Computed values

Be₂PH (Cmcm), element: P
functional: r2SCAN-L
average ³¹P isotropic shielding: 840 ppm
spread of ³¹P isotropic shieldings across sites: 0 ppm